Pb$_{4}$NF$_{4}$Cl (#8), cell parameters taken from Sn$_{4}$NF$_{4}$Cl by HSE06@PBE -> theoretical smallest direct gap 2.638 eV
ordered ZrSe$_{0.25}$Te$_{1.75}$ (#156) by HSE06 -> theoretical band gap 0.0 eV